Relaxed structures from a DFT study of these cases:
- Mo(C6H6)2 adsorbed on a full inhibitor layer of aniline (bound by aniline → C6H6N* + ½ H2; 2.7 per nm²) on bare W(110)
- the reaction Mo(C6H6)2 → C12H11Mo* + H* (by C-H scission) at a full inhibitor layer of aniline (bound by aniline → C6H6N* + ½ H2; 2.7 per nm²) on bare W(110)
- Mo(C6H6)2 adsorbed on a full inhibitor layer of aniline (bound by aniline → C6H6N* + ½ H2; 2.7 per nm²), less one molecule per cell, on bare W(110)
- the reaction Mo(C6H6)2 → C12H11Mo* + H* (by C-H scission) at a full inhibitor layer of aniline (bound by aniline → C6H6N* + ½ H2; 2.7 per nm²), less one molecule per cell, on bare W(110)

They can include metastable forms and reference structures, such as a clean host or a free molecule. Learned potentials proposed many of the starting structures, and made any amorphous part.

A slab (C30H30MoN3W84), relaxed in r2SCAN+rVV10 with the first 42 atoms held:
148
Lattice="12.9382 0 0 -5.9863 11.47 0 0 0 27.5" pbc="T T F"
W 3.862 0.273 6
W 11.586 0.819 6
W 6.373 1.365 6
W 1.159 1.912 6
W 8.883 2.458 6
W 3.669 3.004 6
W -1.545 3.55 6
W 6.179 4.096 6
W 0.965 4.643 6
W 8.69 5.189 6
W 3.476 5.735 6
W -1.738 6.281 6
W 5.986 6.827 6
W 0.772 7.374 6
W 8.497 7.92 6
W 3.283 8.466 6
W -1.931 9.012 6
W 5.793 9.558 6
W 0.579 10.104 6
W -4.635 10.651 6
W 3.09 11.197 6
W 0 0 8.235
W 7.724 0.546 8.235
W 2.51 1.092 8.235
W 10.235 1.639 8.235
W 5.021 2.185 8.235
W -0.193 2.731 8.235
W 7.531 3.277 8.235
W 2.317 3.823 8.235
W 10.042 4.37 8.235
W 4.828 4.916 8.235
W -0.386 5.462 8.235
W 7.338 6.008 8.235
W 2.124 6.554 8.235
W -3.09 7.101 8.235
W 4.635 7.647 8.235
W -0.579 8.193 8.235
W 7.145 8.739 8.235
W 1.931 9.285 8.235
W -3.283 9.832 8.235
W 4.441 10.378 8.235
W -0.772 10.924 8.235
W 3.873 0.276 10.441
W 0.754 7.386 10.446
W 3.29 8.448 10.445
W 0.593 10.105 10.429
W 3.117 11.167 10.421
W 11.593 0.839 10.461
W 6.357 1.362 10.462
W 1.149 1.921 10.528
W 8.891 2.462 10.483
W 3.639 3.011 10.481
W -1.547 3.57 10.475
W 6.202 4.08 10.464
W 0.96 4.647 10.509
W 8.696 5.183 10.477
W 3.459 5.745 10.484
W -1.749 6.287 10.471
W 5.997 6.814 10.463
W 8.481 7.921 10.47
W -1.928 9.024 10.471
W 5.807 9.552 10.517
W -4.626 10.659 10.499
W 7.851 0.518 12.592
W 10.264 1.679 12.601
W 4.845 4.861 12.633
W 2.065 6.567 12.646
W -3.066 7.135 12.635
W -0.577 8.29 12.612
W -3.267 9.824 12.629
W 4.42 10.405 12.585
W 2.638 1.057 12.705
W 5.03 2.158 12.653
W -0.188 2.769 12.681
W 7.507 3.267 12.699
W 10.003 4.345 12.697
W -0.464 5.557 12.688
W 7.33 5.988 12.69
W 4.64 7.618 12.726
W 7.105 8.733 12.683
W 1.944 9.246 12.671
W -0.682 10.942 12.706
W 12.813 0.016 12.831
W 2.274 3.901 12.835
N 6.289 2.139 14.363
N 1.036 3.057 14.423
N 2.664 5.579 14.403
C -2.214 5.837 14.475
C 6.622 0.739 14.55
C 4.045 5.979 14.575
H -2.811 6.855 14.561
C -5.058 10.336 14.609
C -3.7 10.993 14.592
C 1.048 1.654 14.658
C 0.063 9.805 14.749
C 2.448 10.516 14.708
C 8.037 0.458 14.756
C 2.331 0.987 14.822
C 4.966 4.881 14.819
C 5.858 7.634 14.835
C -0.384 11.196 14.847
C 6.383 5.203 14.877
C 6.851 6.55 14.91
C 4.435 7.348 14.888
H 7.912 9.29 14.927
C 1.491 9.448 14.858
C -0.187 1.01 15.019
H 8.889 4.685 14.987
H -0.427 7.047 15.027
C -0.835 6.045 15.066
H 3.467 10.317 15.06
H -2.926 10.444 15.14
C 6.718 11.075 15.079
H 6.042 2.624 15.226
H 0.642 3.609 15.179
C 9.95 4.759 15.175
H -0.631 9.08 15.184
H 8.646 1.172 15.305
H 11.906 1.615 15.325
H 7.028 4.449 15.318
H 2.127 5.525 15.266
H 6.133 8.556 15.332
H 4.58 4.022 15.361
H 7.782 6.745 15.431
H 3.757 8.007 15.415
H 3.023 1.404 15.549
H 1.75 8.589 15.47
H 5.873 10.564 15.522
H -1.238 11.461 15.463
C 10.559 3.861 16.099
C -0.351 5.223 16.156
H 9.971 3.035 16.487
C -1.067 4.071 16.571
H 0.618 5.445 16.595
H -4.005 8.511 16.737
Mo -2.267 5.969 16.945
H -0.662 3.426 17.343
C -3.493 7.832 17.409
H -1.626 8.961 17.398
H 7.725 6.543 17.713
C -2.148 8.101 17.805
C 8.753 6.74 17.999
C -1.49 7.238 18.693
C 9.419 5.843 18.845
H -0.452 7.42 18.949
C -2.135 6.05 19.149
H 8.901 4.975 19.234
H -1.615 5.366 19.808

A slab (C30H30MoN3W84), relaxed in r2SCAN+rVV10 with the first 42 atoms held:
148
Lattice="12.9382 0 0 -5.9863 11.47 0 0 0 27.5" pbc="T T F"
W 3.862 0.273 6
W 11.586 0.819 6
W 6.373 1.365 6
W 1.159 1.912 6
W 8.883 2.458 6
W 3.669 3.004 6
W -1.545 3.55 6
W 6.179 4.096 6
W 0.965 4.643 6
W 8.69 5.189 6
W 3.476 5.735 6
W -1.738 6.281 6
W 5.986 6.827 6
W 0.772 7.374 6
W 8.497 7.92 6
W 3.283 8.466 6
W -1.931 9.012 6
W 5.793 9.558 6
W 0.579 10.104 6
W -4.635 10.651 6
W 3.09 11.197 6
W 0 0 8.235
W 7.724 0.546 8.235
W 2.51 1.092 8.235
W 10.235 1.639 8.235
W 5.021 2.185 8.235
W -0.193 2.731 8.235
W 7.531 3.277 8.235
W 2.317 3.823 8.235
W 10.042 4.37 8.235
W 4.828 4.916 8.235
W -0.386 5.462 8.235
W 7.338 6.008 8.235
W 2.124 6.554 8.235
W -3.09 7.101 8.235
W 4.635 7.647 8.235
W -0.579 8.193 8.235
W 7.145 8.739 8.235
W 1.931 9.285 8.235
W -3.283 9.832 8.235
W 4.441 10.378 8.235
W -0.772 10.924 8.235
W 11.609 0.818 10.419
W 6.169 4.079 10.425
W 3.885 0.287 10.456
W 6.371 1.359 10.487
W 1.16 1.914 10.518
W 8.89 2.459 10.47
W 3.661 3.004 10.501
W -1.542 3.555 10.469
W 0.983 4.633 10.465
W 8.692 5.193 10.463
W 3.459 5.747 10.496
W -1.757 6.271 10.464
W 5.989 6.819 10.461
W 0.75 7.389 10.456
W 8.479 7.923 10.463
W 3.268 8.458 10.45
W -1.923 9.02 10.481
W 5.796 9.548 10.508
W 0.586 10.107 10.454
W -4.622 10.646 10.492
W 3.101 11.182 10.455
W 10.277 1.652 12.606
W 7.566 3.279 12.626
W -0.396 5.474 12.635
W 7.29 6.017 12.628
W 2.067 6.562 12.643
W -3.3 9.812 12.619
W 4.397 10.396 12.591
W 7.789 0.535 12.738
W 2.586 1.037 12.681
W -0.136 2.764 12.673
W 4.897 4.817 12.67
W -3.055 7.083 12.668
W 4.604 7.646 12.706
W -0.658 8.193 12.663
W 7.043 8.738 12.712
W 1.899 9.269 12.718
W -0.741 10.895 12.704
W 5.075 2.147 12.827
W 2.322 3.892 12.809
W 10.038 4.365 12.782
W 6.792 11.457 12.792
H -3.992 8.419 13.673
C -1.522 6.56 14.235
N 1.109 3.139 14.424
N 2.693 5.553 14.374
Mo 8.941 2.484 14.507
C -2.862 5.933 14.556
C 4.05 6.01 14.556
C -3.864 11.027 14.585
C 1.068 1.759 14.69
C 0.01 9.588 14.676
C -5.236 10.433 14.674
C 2.239 10.64 14.748
C 6.144 0.6 14.755
C 2.28 0.998 14.819
C 5.033 4.97 14.831
C 6.424 5.402 14.824
C 6.801 6.786 14.842
C 5.73 7.794 14.822
C 7.62 0.529 14.898
C -0.231 1.184 14.923
N 5.467 1.827 14.862
C 4.344 7.394 14.875
C 1.455 9.421 14.869
C -0.636 10.875 14.88
C -0.412 6.116 15.024
H -0.595 8.745 15.024
C 6.576 11.254 15.045
H 0.66 3.718 15.133
C 10.12 4.504 15.087
H 0.46 6.748 15.147
H 7.7 9.421 15.071
H -3.109 10.41 15.077
H 3.264 10.588 15.124
H 11.887 1.842 15.19
H 7.139 4.698 15.24
H 2.177 5.413 15.242
H 9.396 6.525 15.176
H 6.053 2.531 15.308
H 5.929 8.733 15.324
H 3.123 1.385 15.382
H 4.725 4.125 15.435
H 7.692 7.042 15.407
H 3.606 8.013 15.365
H 5.685 10.826 15.487
H -1.54 10.959 15.467
H 9.157 4.291 15.639
H 1.785 8.654 15.566
H 7.99 1.118 15.801
C -1.71 4.287 16.014
C -0.605 5.081 16.005
H 3.361 3.089 16.665
H -1.816 3.521 16.776
H 0.156 4.944 16.767
C 2.699 3.521 17.407
H 3.684 5.432 17.401
H 1.534 1.731 17.615
C 2.878 4.838 17.82
C 1.672 2.754 17.946
C 2.027 5.388 18.774
C 0.823 3.304 18.901
H 2.163 6.414 19.095
H 0.023 2.707 19.323
C 1.001 4.62 19.315
H 0.336 5.05 20.055
